Ag3PtTa in Cm, No. 8 by r2SCAN (remark: doubtful: the cell and its end members may not have kept one structure) -> energy of mixing from TaAg4 and TaPt4 in the I4/m structure -148.0 meV/atom